With DFT-r2SCAN, we obtain for a gallium atom occupying a germanium lattice site (Ga_Ge) in rutile germanium dioxide (in its lowest form at each charge) (remark: not checked against measurements) a lowest principal value of the defect elastic dipole, q = -1, Fermi energy at the valence-band maximum (expansion positive) of 1.8 eV, a P_2 (principal elastic dipole components ordered P_1 ≤ P_2 ≤ P_3, positive = expansive), q = -1, E_F = E_VBM of 5.8 eV and a largest eigenvalue of the defect force-dipole tensor at charge -1, with the Fermi level at the valence band edge (positive when the defect expands the lattice) of 7.0 eV.
With DD-r2SCAN, we obtain for O on C's site next to P on Si's site in 4H-SiC (P63mc) (in its lowest form at each charge) (remark: not checked against measurements) a lowest principal value of the defect elastic dipole, q = +1, Fermi energy at the valence-band maximum (expansion positive) of -10.0 eV, a P_2 (principal elastic dipole components ordered P_1 ≤ P_2 ≤ P_3, positive = expansive), q = +1, E_F = E_VBM of -4.5 eV and a largest eigenvalue of the defect force-dipole tensor at charge +1, with the Fermi level at the valence band edge (positive when the defect expands the lattice) of 17.3 eV.